Compound	Symmetry	Theory	Remark	Heat of formation [eV/atom]
Ti$_4$AlSiC$_2$	P$\bar{6}$m2	N12	doubtful: it includes the strain energy of another functional's geometry	-0.81
Cu$_2$SiSeTe$_2$	Cmc2$_1$	DFT (PBEsol)	-	-0.10
ZrMoTe$_4$	Cm	r2SCAN+rVV10	-	-0.55
orthorhombic LaGaO3	Pnma	HSE06 hybrid DFT	-	-2.85
ScV2	I4/mmm	MS-PBEl	doubtful: it includes the strain energy of another functional's geometry	0.14
CsLiTeBr6	P312	mBEEF	-	-1.18
Cs2AlGaC4O12	P-1	MACE-MPA-0 (machine-learned potential)	-	-1.93
CoNiTe$_4$	C2/m	SevenNet-l3i5 (machine-learned potential)	-	-0.24
Pd$_8$Al$_2$Sb	C2/m	SevenNet-l3i5 (machine-learned potential)	-	-0.61
ScGaIn2N4	Pm	RPA@r2SCAN	-	-0.57
HfFeGe	P4/nmm	MACE-MPA-0 (machine-learned potential)	-	-0.53
In$_5$BN$_3$P$_3$	P3m1	DFT-LDA	-	-0.05
Y$_3$IrCuNiAl$_3$	P$\bar{6}$	OFR2	-	-0.66
Y$_3$AuAl$_3$Ge$_2$	P$\bar{6}$2m	r2SCAN meta-GGA	-	-0.81
MgHg2Te3	Cmc21	MACE-MPA-0 (machine-learned potential)	-	-0.42
Cd$_3$Zn$_3$Te$_4$Se$_2$	Cm	HSE06 hybrid DFT	-	-0.65
CaRuNiGa2	I-4m2	MACE-MPA-0 (machine-learned potential)	-	-0.39
SnGe$_5$Si$_5$C	Cm	PET-OMat-S (machine-learned potential)	-	0.26
SrMg2Rh2	P4/mbm	optB88-vdW	doubtful: it includes the strain energy of another functional's geometry	-0.42
CsRbK$_2$Na$_4$Se$_4$	I4mm	rSCAN	doubtful: it includes the strain energy of another functional's geometry	-1.26
PdAu$_4$	I4/m	r2SCAN meta-GGA	-	-0.08
HfSSe	Cm	r2SCAN+D3(BJ)	-	-1.72
ZrAu$_2$Al	Fm$\bar{3}$m	SevenNet-l3i5 (machine-learned potential)	-	-0.54
In$_3$Ga$_2$Te$_5$	I4/mmm	DFT-LDA	doubtful: it includes the strain energy of another functional's geometry	-0.26